DFT results

beta-CuI (P3̄m1), 2D sheet, 1L nanosheet by HISS+SOC -> electron band mass 0.34 m0
MoGaO3 (C2/c) by r2SCAN+rVV10 (remark: not the ground state) -> electron band mass 0.39 m0
NaBaSrO₆I (F4̄3m) by LDA (VWN) -> electron band mass 0.47 m0
RbIrTe2 (R-3m) by PBEsol -> electron band mass 0.21 m0
CsRbAs₃ (cesium rubidium arsenide) (Fmmm) by TASK -> electron band mass 1.51 m0
Hf₂N₂Se (P6₃/mmc) by MS-PBEl -> electron band mass 0.42 m0
In₃Ga₅Al₂P₆As₄ (C2) by PBEsol (remark: doubtful: it relaxed to a cell whose proportions differ from the given one's by over 8%) -> electron band mass 0.08 m0
InGaSe₃ (indium gallium selenide) (Cmc2₁), 2D sheet, 2L by r2SCAN+rVV10 -> electron band mass 0.19 m0
RbLiWO₄ (rubidium lithium tungsten oxide) (I4̄) by PBEsol -> electron band mass 0.67 m0
Hf₂ZrTi₂S₁₀ (hafnium zirconium titanium sulfide) (C2/m), 2D sheet, 1L nanosheet by r2SCAN+D3(BJ) -> electron band mass 0.58 m0
Sr₂Y₂Au₂SeS₅ (Pm) by PBEsol -> electron band mass 0.45 m0
Hg₂Zn₈S₂Te₃Se₅ (C2) by PBEsol -> electron band mass 0.06 m0